First-principles data

At the r2SCAN level, Am$_3$TaO$_6$Cl$_3$ [P6$_3$/m] shows a magnetization M of 1.31 μB/atom. At the r²SCAN+U level, MnSnO(PO$_4$) [P$\bar{1}$] shows a magnetization M of 0.00 μB/atom.